monoclinic K3Bi3TeS2Se3 [Cm] by GGA-PBEsol -> mean electron mass 0.18 m_e